amorphous Hf$_{2}$Si$_{2}$O$_{5}$N$_{2}$ network, reaction Si-O + NH3 → Si-NH2 + H-O of one molecule with one Si-O bond, one typical site, d(Si–O) = 1.65 Å, attacked Si bound to 2 O + 2 N, leaving O to 1 Si + 2 Hf, ∠(attacked–leaving–neighbor) = 85°, 133°
functional: r²SCAN+rVV10
remark: this method missed its lab check on reaction energies; a learned potential made the glass; other bonds change too; the search is unsure in glasses with a metal; includes a lasting rearrangement of the glass
ΔG of reaction at 25 °C, 1 bar per gas: 1.91 eV
ΔG of reaction at 400 °C, 1 bar per gas: 2.58 eV
ΔG of reaction at 900 °C, 1 bar per gas: 3.42 eV

amorphous Si$_{40}$O$_{40}$N$_{18}$C$_{10}$H$_{14}$ cell representing SiOCN with 11 at.% H, reaction Si-O + H2S → Si-SH + H-O of one molecule with one Si-O bond, at one 1.68 Å bond picked for a low product, with the attacked Si bonded to 2 O, 1 N and 1 C, and the leaving O to 2 Si at an angle of 153° to the bond
functional: r²SCAN+rVV10
remark: this method missed its lab check on reaction energies; the glass is a bond-switching model
ΔG of reaction at 25 °C, 1 bar per gas: 0.38 eV
ΔG of reaction at 400 °C, 1 bar per gas: 0.99 eV
ΔG of reaction at 900 °C, 1 bar per gas: 1.75 eV

amorphous InGaZnO$_{4}$ network, reaction Zn-O + H2S → Zn-SH + H-O of one molecule with one Zn-O bond, at one 1.97 Å bond picked for a low transition state and for a low product, with the attacked Zn bonded to 4 O, and the leaving O to 2 Zn and 2 In at angles of 84°, 113° and 166° to the bond
functional: r²SCAN+rVV10
remark: this method missed its lab check on reaction energies; a learned potential made the glass; other bonds change too; the search is unsure in glasses with a metal; the attacked bond doesn't fully break
ΔG of reaction at 25 °C, 1 bar per gas: 0.36 eV
ΔG of reaction at 400 °C, 1 bar per gas: 1.02 eV
ΔG of reaction at 900 °C, 1 bar per gas: 1.88 eV

glassy SiO$_{2}$ of low density, reaction Si-O + H2 → Si-H + H-O of one molecule with one Si-O bond, a single typical 1.62 Å bond between the attacked Si (bound to 4 O) and the leaving O (bound to 2 Si, bond angle 129°)
functional: r²SCAN+rVV10
remark: this method missed its lab check on reaction energies; the glass is a bond-switching model
ΔG of reaction at 25 °C, 1 bar per gas: 2.16 eV
ΔG of reaction at 400 °C, 1 bar per gas: 2.62 eV
ΔG of reaction at 900 °C, 1 bar per gas: 3.22 eV

amorphous ZnSnO3, reaction Sn-O + HF → Sn-F + H-O of one molecule with one Sn-O bond, at one 2.04 Å bond picked as typical, with the attacked Sn bonded to 6 O, and the leaving O to 2 Sn and 1 Zn at angles of 127° and 128° to the bond
functional: r²SCAN+rVV10
remark: this method missed its lab check on reaction energies; a learned potential made the glass; other bonds change too; the search is unsure in glasses with a metal; the molecule falls apart with no barrier; the attacked bond doesn't fully break; includes a lasting rearrangement of the glass
ΔG of reaction at 25 °C, 1 bar per gas: 0.39 eV
ΔG of reaction at 400 °C, 1 bar per gas: 0.99 eV
ΔG of reaction at 900 °C, 1 bar per gas: 1.76 eV

hydrogenated a-Si containing 10 atomic percent hydrogen (represented by H$_{12}$Si$_{108}$), reaction Si-Si + CH3OH → Si-OCH3 + H-Si of one molecule with one Si-Si bond, typical homopolar bond of 2.29 Å, target Si with 2 H and 2 Si neighbours, departing Si with 4 Si neighbours making 101°, 103°, 132° with the bond
functional: r²SCAN+rVV10
remark: this method missed its lab check on reaction energies; a learned potential made the glass; other bonds change too; some cells of the glass have a lower form; the attacked bond doesn't fully break
ΔG of reaction at 25 °C, 1 bar per gas: 2.29 eV
ΔG of reaction at 400 °C, 1 bar per gas: 3.01 eV
ΔG of reaction at 900 °C, 1 bar per gas: 3.92 eV

organosilicate glass (SiCOH) with 25% of its bridges as Si-CH$_{2}$-Si (Si$_{32}$C$_{16}$O$_{48}$H$_{32}$ model), reaction Si-O + CH3OH → Si-OCH3 + H-O of one molecule with one Si-O bond, a single typical 1.62 Å bond between the attacked Si (bound to 4 O) and the leaving O (bound to 2 Si, bond angle 128°)
functional: r²SCAN+rVV10
remark: this method missed its lab check on reaction energies; the glass is a bond-switching model
ΔG of reaction at 25 °C, 1 bar per gas: 1.72 eV
ΔG of reaction at 400 °C, 1 bar per gas: 2.40 eV
ΔG of reaction at 900 °C, 1 bar per gas: 3.25 eV

amorphous La$_{2}$Si$_{2}$O$_{7}$ network, reaction La-O + HBr → La-Br + H-O of one molecule with one La-O bond, for cleavage of one typical La–O bond of length 2.52 Å, La center bound to 8 O, departing O bound to 1 Si and 3 La, angles at O of 96°, 113° and 125° to the bond
functional: r²SCAN+rVV10
remark: this method missed its lab check on reaction energies; a learned potential made the glass; other bonds change too; the search is unsure in glasses with a metal; the molecule falls apart with no barrier; the attacked bond doesn't fully break
ΔG of reaction at 25 °C, 1 bar per gas: 1.26 eV
ΔG of reaction at 400 °C, 1 bar per gas: 1.87 eV
ΔG of reaction at 900 °C, 1 bar per gas: 2.65 eV

amorphous GeSe network, reaction Ge-Ge + NH3 → Ge-NH2 + H-Ge of one molecule with one Ge-Ge bond, at a representative 2.6 Å bond whose attacked Ge binds 3 Se and 1 Ge and whose leaving Ge binds 2 Se and 1 Ge at 94° and 103° to the bond
functional: r²SCAN+rVV10
remark: this method missed its lab check on reaction energies; a learned potential made the glass; the attacked bond doesn't fully break
ΔG of reaction at 25 °C, 1 bar per gas: 1.99 eV
ΔG of reaction at 400 °C, 1 bar per gas: 2.60 eV
ΔG of reaction at 900 °C, 1 bar per gas: 3.35 eV

Si$_{22}$C$_{22}$O$_{33}$H$_{66}$ model of organosilicate glass (SiCOH) with a methyl-to-silicon ratio of 1, reaction Si-O + CH3OH → Si-OCH3 + H-O of one molecule with one Si-O bond, one bond chosen for a low TS, 1.63 Å long, coordination 3 O + 1 C at the attacked Si and 2 Si at the leaving O, angle at that O 132°
functional: r²SCAN+rVV10
remark: this method missed its lab check on reaction energies; the glass is a bond-switching model
ΔG of reaction at 25 °C, 1 bar per gas: 0.62 eV
ΔG of reaction at 400 °C, 1 bar per gas: 1.27 eV
ΔG of reaction at 900 °C, 1 bar per gas: 2.09 eV

glassy SiO_x at x = 1.75 (Si$_{40}$O$_{70}$ structural model), reaction Si-O + H2 → Si-H + H-O of one molecule with one Si-O bond, single site selected for low E$_{TS}$, d(Si–O) = 1.65 Å, θ(Si–O–Si) = 135°, attacked Si bonded to 3 O + 1 Si, leaving O to 2 Si
functional: r²SCAN+rVV10
remark: this method missed its lab check on reaction energies; the glass is a bond-switching model
ΔG of reaction at 25 °C, 1 bar per gas: 1.16 eV
ΔG of reaction at 400 °C, 1 bar per gas: 1.63 eV
ΔG of reaction at 900 °C, 1 bar per gas: 2.27 eV

organosilicate glass (SiCOH) with one methyl group to three Si (modelled as Si30C10O55H30), reaction Si-O + CH3OH → Si-OCH3 + H-O of one molecule with one Si-O bond, at one 1.62 Å bond picked as typical, with the attacked Si bonded to 4 O, and the leaving O to 2 Si at an angle of 136° to the bond
functional: r²SCAN+rVV10
remark: this method missed its lab check on reaction energies; the glass is a bond-switching model
ΔG of reaction at 25 °C, 1 bar per gas: 1.30 eV
ΔG of reaction at 400 °C, 1 bar per gas: 1.96 eV
ΔG of reaction at 900 °C, 1 bar per gas: 2.81 eV

a-SiO$_{2}$ with OH:Si = 1:6 (Si$_{36}$O$_{75}$H$_{6}$ cell), reaction Si-O + H2S → Si-SH + H-O of one molecule with one Si-O bond, for cleavage of one 1.61 Å bond selected for a low transition-state energy, where the attacked Si has 4 O neighbors and the departing O has 2 Si neighbors, with an Si–O–Si angle of 140°
functional: r²SCAN+rVV10
remark: this method missed its lab check on reaction energies; the glass is a bond-switching model
ΔG of reaction at 25 °C, 1 bar per gas: 1.23 eV
ΔG of reaction at 400 °C, 1 bar per gas: 1.82 eV
ΔG of reaction at 900 °C, 1 bar per gas: 2.56 eV

amorphous GeS$_{2}$ network, reaction S-S + HCl → S-Cl + H-S of one molecule with one S-S bond, d(S–S) = 2.06 Å for a single typical bond, attacked S: 1 S, 1 Ge, leaving S: 1 S, 1 Ge, 100° to the bond
functional: r²SCAN+rVV10
remark: this method missed its lab check on reaction energies; a learned potential made the glass; the molecule splits at another bond first
ΔG of reaction at 25 °C, 1 bar per gas: 1.27 eV
ΔG of reaction at 400 °C, 1 bar per gas: 1.83 eV
ΔG of reaction at 900 °C, 1 bar per gas: 2.54 eV

amorphous MgSiO$_{3}$ network, reaction Si-O + H2 → Si-H + H-O of one molecule with one Si-O bond, one reaction site chosen for a low transition state: 1.56 Å bond, attacked Si 4-fold coordinated by O, leaving O linked to 1 Si and 1 Mg at 144° from the bond
functional: r²SCAN+rVV10
remark: this method missed its lab check on reaction energies; a learned potential made the glass; the search is unsure in glasses with a metal; the attacked bond doesn't fully break
ΔG of reaction at 25 °C, 1 bar per gas: 1.81 eV
ΔG of reaction at 400 °C, 1 bar per gas: 2.29 eV
ΔG of reaction at 900 °C, 1 bar per gas: 2.93 eV

amorphous Nb$_{2}$O$_{5}$ network, reaction Nb-O + CH3OH → Nb-OCH3 + H-O of one molecule with one Nb-O bond, a single typical 1.83 Å bond between the attacked Nb (bound to 5 O) and the leaving O (bound to 2 Nb, bond angle 136°)
functional: r²SCAN+rVV10
remark: this method missed its lab check on reaction energies; a learned potential made the glass; other bonds change too; the search is unsure in glasses with a metal; the attacked bond doesn't fully break; includes a lasting rearrangement of the glass; the search may have missed a lower form
ΔG of reaction at 25 °C, 1 bar per gas: 0.44 eV
ΔG of reaction at 400 °C, 1 bar per gas: 1.17 eV
ΔG of reaction at 900 °C, 1 bar per gas: 2.10 eV